[r2SCAN+U] perovskite ScVO3: volume = 10.3 Å³/atom
[DFT (r2SCAN)] Ir3Si2(0001) slab [P-3m1]: surface energy = 2.21 J/m2
[DFT (r2SCAN)] thortveitite-type Sc2Si2O7: density = 3.39 g/cm³, cohesive energy = 6.83 eV/atom [measured: density = 3.39 g/cm³]
[DFT (r2SCAN)] KAg9Al2 [I4_1/amd]: formation energy = -0.01 eV/atom